Calculated properties

With DFT-r2SCAN, we obtain for the (Si_{Ga} + Zn_{Ga}) complex in IGZO (space group No. 10) (Ga/Zn row ordering, q = 0) (remark: such values missed their lab check) an initial-state O 1s core-level binding energy shift relative to the pristine crystal for an atom 0.9 Å from the defect center of -0.08 eV, an initial-state O 1s core-level binding energy shift relative to the pristine crystal for an atom 2.3 Å from the defect center of 0.16 eV, an initial-state O 1s core-level binding energy shift relative to the pristine crystal for an atom 2.4 Å from the defect center of 0.40 eV, an initial-state O 1s core-level binding energy shift relative to the pristine crystal for an atom 2.5 Å from the defect center of -0.27 eV, an initial-state O 1s core-level binding energy shift relative to the pristine crystal for an atom 2.6 Å from the defect center of -0.44 eV and an initial-state O 1s core-level binding energy shift relative to the pristine crystal for an atom 2.9 Å from the defect center of -0.34 eV.
With DFT-r2SCAN, we obtain for the (Sn_{Si} + H_{i}) complex in quartz (silica) (space group No. 154) (charge state +1) (remark: such values missed their lab check) an initial-state O 1s core-level binding energy shift relative to the pristine crystal for an atom 1.0 Å from the defect center of 3.27 eV, an initial-state O 1s core-level binding energy shift relative to the pristine crystal for an atom 2.0 Å from the defect center of 1.30 eV, an initial-state O 1s core-level binding energy shift relative to the pristine crystal for an atom 2.7 Å from the defect center of 1.29 eV, an initial-state O 1s core-level binding energy shift relative to the pristine crystal for an atom 2.8 Å from the defect center of 1.27 eV, an initial-state O 1s core-level binding energy shift relative to the pristine crystal for an atom 3.0 Å from the defect center of 1.26 eV and an initial-state O 1s core-level binding energy shift relative to the pristine crystal for an atom 3.2 Å from the defect center of 1.14 eV.
Calculations on the Al_{i} defect in α-alumina (space group No. 167) (charge state +3) with DFT-r2SCAN (remark: such values missed their lab check) yield an initial-state O 1s BE shift vs. the perfect crystal (avg. of 6 atoms, 1.9 Å from defect center) of 2.08 eV and an initial-state O 1s core-level binding energy shift relative to the pristine crystal for an atom 3.3 Å from the defect center of 1.22 eV.
Calculations on the Rh_{Zr} defect in m-zirconia (charge state -1) with DFT-r2SCAN (remark: such values missed their lab check) yield an initial-state O 1s BE shift vs. pristine bulk (one atom at 2.0 Å from the defect center, lower-valued of 2 distinct environments there) of 0.14 eV, an initial-state chemical shift of the oxygen 1s binding energy, referenced to the perfect lattice, for the atom with the higher value of 2 distinct kinds lying 2.0 Å from the centre of the defect of 0.34 eV, an initial-state O 1s BE shift vs. pristine bulk (one atom at 2.1 Å from the defect center, lower-valued of 2 distinct environments there) of -0.11 eV, an initial-state chemical shift of the oxygen 1s binding energy, referenced to the perfect lattice, for the atom with the higher value of 2 distinct kinds lying 2.1 Å from the centre of the defect of 0.13 eV, an initial-state O 1s BE shift vs. pristine bulk (one atom at 2.2 Å from the defect center, lower-valued of 2 distinct environments there) of -0.29 eV and an initial-state chemical shift of the oxygen 1s binding energy, referenced to the perfect lattice, for the atom with the higher value of 2 distinct kinds lying 2.2 Å from the centre of the defect of -0.17 eV.
With DFT-r2SCAN, we obtain for the (V_{In} + H_{i}) complex in c-indium oxide (charge state -2, at the In site coordinated by 6 O at 2.13–2.23 Å) (remark: such values missed their lab check) an initial-state O 1s core-level binding energy shift relative to the pristine crystal for an atom 1.5 Å from the defect center of 0.06 eV, an initial-state O 1s core-level binding energy shift relative to the pristine crystal for an atom 1.9 Å from the defect center of -1.30 eV, an initial-state O 1s BE shift vs. pristine bulk (one atom at 2.7 Å from the defect center, lower-valued of 2 distinct environments there) of -1.54 eV, an initial-state chemical shift of the oxygen 1s binding energy, referenced to the perfect lattice, for the atom with the higher value of 2 distinct kinds lying 2.7 Å from the centre of the defect of -1.42 eV, an initial-state O 1s core-level binding energy shift relative to the pristine crystal for an atom 2.8 Å from the defect center of -1.56 eV and an initial-state O 1s core-level binding energy shift relative to the pristine crystal for an atom 3.1 Å from the defect center of -1.55 eV.
Calculations on the (Si_{Hf} + O_{i}) complex in monoclinic hafnium oxide (space group No. 14) (charge state -2, at the O site coordinated by 3 Hf at 2.04–2.14 Å) with DFT-r2SCAN (remark: such values missed their lab check) yield an initial-state O 1s core-level binding energy shift relative to the pristine crystal for an atom 5.5 Å from the defect center of -0.80 eV.
Calculations on the Ga_{Hf} defect in HZO (space group No. 7) (ferroelectric orthorhombic phase with alternating (001) planes of Hf and Zr, q = -1) with DFT-r2SCAN (remark: such values missed their lab check) yield an initial-state O 1s core-level binding energy shift relative to the pristine crystal for an atom 3.2 Å from the defect center of -0.09 eV, an initial-state O 1s core-level binding energy shift relative to the pristine crystal for an atom 3.6 Å from the defect center of -0.12 eV and an initial-state O 1s core-level binding energy shift relative to the pristine crystal for an atom 4.8 Å from the defect center of -0.24 eV.
Calculations on the (Al_{Zn} + Sn_{Zn}) complex in zinc oxide (charge state +1) with DFT-r2SCAN (remark: such values missed their lab check) yield an initial-state O 1s core-level binding energy shift relative to the pristine crystal for an atom 1.2 Å from the defect center of 0.22 eV, an initial-state O 1s core-level binding energy shift relative to the pristine crystal for an atom 2.0 Å from the defect center of 0.88 eV, an initial-state O 1s BE shift vs. the perfect crystal (avg. of 2 atoms, 2.7 Å from defect center) of 0.82 eV, an initial-state O 1s BE shift vs. the perfect crystal (avg. of 2 atoms, 3.0 Å from defect center) of 0.68 eV, an initial-state O 1s core-level binding energy shift relative to the pristine crystal for an atom 3.8 Å from the defect center of 0.46 eV and an initial-state O 1s core-level binding energy shift relative to the pristine crystal for an atom 4.6 Å from the defect center of 0.40 eV.